First-principles data

Formula	Space group	Case	Method	Remark	Result
ordered Ba1.75Ca0.25MnFeO6 (10-11) surface	R3m, no. 160	-	DFT-r2SCAN	-	surface formation energy 1.02 J m-2
SrTi2Bi2O	P4/mmm	(001) surface	DFT-r2SCAN	-	surface formation energy 0.46 J m-2
ordered W0.875Mo0.125	R-3m, no. 166	-	DFT-r2SCAN	-	E_surf for the lowest-energy termination of the most easily formed face 3.11 J m-2; work function Φ for the most stable facet and termination 4.55 eV
Ag3ScCl6	R-3, no. 148	-	DFT-HSE06	-	theoretical bandgap 4.30 eV
BaLa2ZnS5 (1 1 2) surface	I4/mcm, no. 140	-	DFT-r2SCAN	-	surface formation energy 0.62 J m-2
Sr8P5F	I-4	(110) surface	r2SCAN+rVV10	may be polar	surface formation energy 0.70 J m-2
ZnGaAlS4	I-4, no. 82	-	the study of doping limits (r2SCAN, against HSE06's band edges)	-	upper limit of the Fermi level under n-type doping, measured down from the CBM 1.12 eV; E_pin(p-type) − E_VBM 1.22 eV; larger of the n-type and p-type doping limits 1.22 eV
MgSn2Sb2	Cmc2_1, no. 36	-	r2SCAN+rVV10	-	elongation of the equilibrium crystal habit 1.09; Wulff shape flatness 1.227; dominant facet family's share of the equilibrium crystal shape (ECS) area 18 %; mean surface energy of the equilibrium morphology 0.43 J m-2; 5 nm particle formation energy 0.066 eV per atom; degree of sphericity of the equilibrium crystal habit 0.95
Mn3B (1 3 0) surface	Cmcm, no. 63	-	DFT-r2SCAN	on (130), with the saddle 0.08 eV below the gas	r2SCAN activation energy for H2O dissociation from the gas phase 0.00 eV
Ni3B	Pnma	(210) surface, no spin	DFT (LDA)	-	surface formation energy 3.17 J m-2
α-strontium metasilicate (1 0 0) surface	-	-	r2SCAN+rVV10	-	surface formation energy 1.00 J m-2
Cs12Pb11HgBr24Cl12	C2/m, no. 12	-	HSEsol	-	theoretical bandgap 3.23 eV
Nd2NI3	C2/m	-	HSE06+D3	4f levels left out	theoretical E_g (direct) 2.09 eV; theoretical band gap including spin-orbit coupling 1.81 eV
V2Sb	I4/mmm, no. 139	-	DFT-r2SCAN	-	total magnetic moment per atom 0.00 Bohr magnetons per atom
BaAu4Zn6	P-6m2	-	RPBE	−1.00 eV on another face	ΔE_Cl* − ΔE_OH* from RPBE -0.772 eV
NbAuAl2 (2 1 2) surface	P4/mmm, no. 123	-	DFT-r2SCAN	-	E_vac − E_F 4.39 eV